First-principles data

Task: estimate the PBEsol result for the (110) surface plane of CoFe in #221 (slab thickness = 4.0 Å).
Answer: specific surface energy 2.6 J/m²

Task: estimate the WC result for the (100) surface plane of epsilon-Ag3Sn (slab thickness = 9.6 Å) (remark: doubtful: it includes the strain energy of another functional's geometry).
Answer: specific surface energy 0.7 J/m²

Q: What does r2SCAN give for the (11-20) surface plane of trigonal LN (slab thickness = 7.6 Å) (remark: doubtful: it includes the strain energy of another functional's geometry)?
A: The specific surface energy is 1.3 J/m².

Q: What does PBE+D3(BJ) give for the (0001) surface plane of lithium bismuthide in #194 (slab thickness = 17.0 Å) (remark: doubtful: it includes the strain energy of another functional's geometry)?
A: The specific surface energy is 0.6 J/m².

Task: estimate the PET-MAD-S 1.6 (machine-learned potential) result for the (11-20) surface of GaAlPSb in R3m (6.1 Å film).
Answer: specific surface energy 0.7 J/m²

Q: What does r2SCAN give for the (001) surface plane of palladium monosilicide in #198 (slab thickness = 9.8 Å) (remark: doubtful: it includes the strain energy of another functional's geometry)?
A: The specific surface energy is 0.6 J/m².

As measured, Ni (Fm-3m) has a mean surface energy of 2.28 J/m² (crystal-vapor).
Task: estimate the PET-OMat-S (machine-learned potential) result for the (111) surface plane of fcc nickel (slab thickness = 10.2 Å).
Answer: specific surface energy 2.0 J/m²

Task: estimate the r2SCAN result for the (110) surface of Hf2TiC3 in I4/mmm (9.0 Å film).
Answer: specific surface energy 1.8 J/m²